r²SCAN predicts that Zn in Al at 600 K has a free energy of grain boundary segregation of -0.160 eV, a strongest segregation energy of -0.212 eV and a ΔV per solute atom of -1.00 Å^3.
r²SCAN gives V dissolved in Cu at 600 K a free energy of grain boundary segregation of -0.330 eV, a strongest segregation energy of -0.405 eV and a ΔV per solute atom of 3.91 Å^3.
r²SCAN gives Nb dissolved in Cu at 550 K a free energy of grain boundary segregation of -0.714 eV, a strongest segregation energy of -0.826 eV and a ΔV per solute atom of 8.15 Å^3.
r²SCAN predicts that K dissolved in Ag at 900 K has a free energy of grain boundary segregation of -0.762 eV, a strongest segregation energy of -0.980 eV and a ΔV per solute atom of 15.1 Å^3.
r²SCAN gives S dissolved in Cu at 750 K a free energy of grain boundary segregation of -0.939 eV, a strongest segregation energy of -1.27 eV and a ΔV per solute atom of 3.91 Å^3.